Formula	Symmetry	System	Theory	Remark	Result
SiOCN (amorphous, 11 at% H, model formula Si$_{40}$O$_{40}$N$_{18}$C$_{10}$H$_{14}$)	-	one H2 molecule, at one cell's bottleneck, in a ring of 8 Si, 2 C, 1 N and 5 O atoms, centred 2.1 Å from the nearest atom of the undisturbed glass, closest contact H to O 2.16 Å	rev-vdW-DF2 on r²SCAN+rVV10 geometries	not checked against measurements; the glass is a bond-switching model	E$_{TS}$ − E$_{gas}$ for permeation (TS: highest point of the easiest path through the glass, gas: free-gas reference state) 0.39 eV; percolation barrier for diffusion through the glass, measured from the deepest site 0.54 eV
NbAs	I4$_1$md, tetragonal	isolated 1.77 nm thick (001) slab, 12 atomic layers, unlike faces with the top one Nb-terminated, 300 K, current along the more conductive in-plane <100> axis	RPBE on rescaled r²SCAN geometries	not checked against measurements	ballistic electrical conductance per unit width with a rigid -0.2 eV shift of the Fermi level 8.57 G₀/nm; ballistic electrical conductance per unit width with a rigid -0.1 eV shift of the Fermi level 7.04 G₀/nm; ballistic electrical conductance per unit width with a rigid +0.1 eV shift of the Fermi level 5.46 G₀/nm; ballistic electrical conductance per unit width with a rigid +0.2 eV shift of the Fermi level 4.67 G₀/nm
4H-SiC	P63mc	Pt on C's site, on the 2a site with 4 Si neighbours at a mean 1.89 Å	G₀W₀@r²SCAN + r²SCAN relaxation energies	spin-orbit coupling matters here, and is left out; less sure for a partly filled d or f shell; the host's gap may be too narrow; not converged with the cell's size; not checked against measurements	(+/2+) defect level above the top of the valence band 2.11 eV; (0/+) defect level above the top of the valence band 2.36 eV
borophosphosilicate glass with three B and two P to 14 Si (modelled as Si28B6P4O75)	-	reaction Si-O + HF → Si-F + H-O of one molecule with one Si-O bond, at one 1.62 Å bond picked as typical, with the attacked Si bonded to 4 O, and the leaving O to 2 Si at an angle of 143° to the bond, in the product	r²SCAN+rVV10	the glass is a bond-switching model	r(Si_attacked–O_leaving) 3.51 angstrom; d(Si–F) between the attacked atom and the F from the molecule 1.59 angstrom; F(molecule)–H(transferred) distance 2.41 angstrom; distance d(O–H) between the leaving and transferred atoms 0.96 angstrom
wurtzite AlN	P63mc	Zn on Al's site, net spin 1 μB at charge 0 and 0 μB at charge -1	r2SCAN	such values missed their lab check	Franck–Condon shift d$_{FC}$ in charge state 0, from the geometry of charge state -1 0.41 eV; Huang–Rhys factor S for relaxation in charge state 0 from the geometry of charge state -1 6.9; effective phonon energy ħΩ in charge state 0, along the 0/-1 configuration coordinate 41 meV; Franck–Condon shift d$_{FC}$ in charge state -1, from the geometry of charge state 0 0.52 eV; Huang–Rhys factor S for relaxation in charge state -1 from the geometry of charge state 0 8.3; effective phonon energy ħΩ in charge state -1, along the 0/-1 configuration coordinate 49 meV
gas-phase dissociation B(allyl)Cl2⁺ → B(allyl)Cl + Cl⁺	-	-	ωB97M-V//ωB97X-D3(BJ)	not checked against measurements	energy change on dissociation at 0 K 8.24 eV
amorphous SiO$_2$ with one OH group per six Si atoms (Si$_{36}$O$_{75}$H$_6$ model)	-	reaction Si-OH + NH3 → Si-NH2 + H2O of one molecule with one Si-OH bond, at one 1.61 Å bond picked as typical, with the attacked Si bonded to 4 O, and the leaving O to 1 H and 1 Si at an angle of 123° to the bond, at the transition state	r²SCAN+rVV10	the glass is a bond-switching model	wavenumber of the imaginary mode with the remaining glass immobilised 1064 cm⁻¹; r(Si_attacked–O_leaving) 1.95 angstrom; d(Si–N) between the attacked atom and the N from the molecule 1.80 angstrom; N(molecule)–H(transferred) distance 1.29 angstrom; distance d(O–H) between the leaving and transferred atoms 1.22 angstrom
SiI$_2$(ads) on the mixed Si–Ti termination of C54-TiSi$_2$(131) (unit cell edges a < b < c)	-	-	detailed balance with unit sticking on RPBE//rev-vdW-DF2	the same calculation in rev-vdW-DF2 missed its lab check on binding energies; some starts fell apart, so it may be short-lived	log10(k$_{des}$/s⁻¹) at 200 °C -4.7; log10(k$_{des}$/s⁻¹) at 300 °C -0.9; log10(k$_{des}$/s⁻¹) at 400 °C 1.7
AlN with 4.17% cation-site B doping in the layered-hexagonal (h-BN-type) phase, layers held planar	-	clamped to the wurtzite phase's (0001) plane at +3% biaxial strain, one quasi-random Al46B2N48 cell	r²SCAN+rVV10	-	average effective coordination number of Al 4.1; average bond length of Al 1.890 angstrom; average effective coordination number of B 3.0; average bond length of B 1.547 angstrom; average effective coordination number of N 3.8; average bond length of N 1.853 angstrom
Rh$_3$Li	Imm2, orthorhombic	axes a < c < b	PBEsol + Boltzmann transport with electron-phonon scattering	the same calculation in r2SCAN missed its lab check on Hall coefficients for a constant mean free path; so anisotropic that a polycrystal's value can lie far from the mean	weak-field ordinary Hall coefficient at 295 K with the magnetic field along the a axis 1.13 ×10⁻¹⁰ m³/C; initial slope dρ_H/dB of the ordinary Hall resistivity for B ∥ b at 295 K (negative if electron-like) 1.21 ×10⁻¹⁰ m³/C; low-field ordinary R$_H$ (295 K, H ∥ c) 1.67 ×10⁻¹⁰ m³/C; ordinary Hall coefficient R$_0$ in the weak-field limit at 295 K, averaged over directions (negative for electron-like carriers) 1.34 ×10⁻¹⁰ m³/C; lattice-scattering-limited Hall mobility at 295 K based on averages over directions 12 cm² V⁻¹ s⁻¹
cyclo[CH(SiCl$_3$)CHCHCHCH]* → cyclo[CH(SiCl$_2$)CHCHCHCH]* + Cl* on Ru/Si-terminated CsCl-type RuSi(110)	-	-	rev-vdW-DF2	DFT didn't follow the whole path	Cl-Si separation at the saddle point for the dissociating bond 2.23 angstrom; ν‡ (magnitude of the imaginary frequency, fixed slab) 115 cm⁻¹; net Bader charge of the adsorbate at the transition state -0.36 e; ZPE difference between transition state and initial state -0.10 eV
amorphous-phase Al$_3$O$_3$N	-	reaction Al-N + H2O → Al-OH + H-N of one molecule with one Al-N bond, at one 1.87 Å bond picked for a low transition state, with the attacked Al bonded to 3 O and 1 N, and the leaving N to 4 Al at angles of 87°, 116° and 129° to the bond	PBE0-D3(BJ) on r²SCAN+rVV10 geometries	a learned potential made the glass; the attacked bond doesn't fully break	theoretical E$_g$ (Γ point, TS) 5.58 eV; theoretical cell bandgap at the Γ point after the reaction 5.58 eV